Calculated properties

DFT-LDA predicts that a film, in (10-10) orientation, of K2AlF6 (potassium aluminum fluoride) (about 10 Å thick, orientation given in the ordered crystal's axes, with cesium in place of the outermost potassium) has a work function of 7.02 eV.
r2SCAN meta-GGA gives the (101) intermetallic LaSc5Rh4 surface [#123] (12.6 Å thick film) a work function of 3.46 eV.
r2SCAN+SOC gives a (100)-oriented surface of CaPdGa2Ge (calcium palladium gallium germanide) [#107] (8.2 Å thick film) a work function of 3.92 eV.
r2SCAN meta-GGA gives the (100) intermetallic HfGa2 surface [#65] (3.9 Å thick film) a work function of 4.15 eV.
SOGGA predicts that the (101) intermetallic Y2ScCu3 surface [#123] (6.4 Å thick film) has a work function of 3.40 eV.
WC gives a (100)-oriented surface of NaLi2CrO4 (sodium lithium chromium oxide) [#121] (12.5 Å thick film) a work function of 4.04 eV.
DFT (PBEsol) predicts that a film, in (010) orientation, of intermetallic Ta3Al (film thickness ~10 Å, plane indexed on the ordered lattice) has a work function of 4.51 eV.
DFT-LDA gives a (001)-oriented surface of ZrCoSi (zirconium cobalt silicide) [#62] (7.0 Å thick film) a work function of 3.72 eV.
DFT-LDA gives the (100) intermetallic FeCo3Pd3 surface [#44] (6.6 Å thick film) a work function of 4.46 eV.
r2SCAN meta-GGA gives a (010)-oriented surface of Ag2Te3 (silver telluride) [#71] (13.0 Å thick film) (remark: doubtful) a work function of 3.91 eV.
DFT (PBEsol) gives the (110) surface of In6P2As3Sb [P2/m] (10.3 Å film) a work function of 4.37 eV.
DFT (PBEsol) predicts that the (10-10) surface of MnSe [P63mc] (14.3 Å film) (remark: not the ground state) has a work function of 4.69 eV.
DFT (PBEsol) predicts that the (010) surface of Ta4W3 [Cm] (4.8 Å film) has a work function of 3.76 eV.
DFT (PBEsol) predicts that the (001) surface of AgCu [P21/m] (12.0 Å film) has a work function of 4.49 eV.
r2SCAN meta-GGA gives the (110) intermetallic Ba5Sr4Mg surface [#123] (12.3 Å thick film) a work function of 2.41 eV.
r2SCAN meta-GGA gives a (11-20)-oriented surface of LaAlSi2 (lanthanum aluminum silicide) [#164] (4.2 Å thick film) a work function of 3.80 eV.